First-principles data

1. Pd7ScGe2, slab cut parallel to the (100) plane, film thickness ~8 Å, plane indexed on the ordered lattice, Pt replacing the outermost Pd atoms: HSE12s density of states within about 0.2 eV of the Fermi energy 0.274 states/eV per atom
2. AgTlRhF6 (P312): PBEsol+DMFT largest long-lived d-shell local moment in the paramagnetic state 0.000 μB, largest instantaneous d-shell magnetic moment 0.885 μB